Computed values

KHTe (space group P21/m) | PBEsol (remark: doubtful) | mean electron effective mass 0.64 m_e
TiMo7 (space group P4/mmm), (001) in-plane biaxial strain of -3%, no out-of-plane cell relaxation | BLYP | calculated band gap 0.00 eV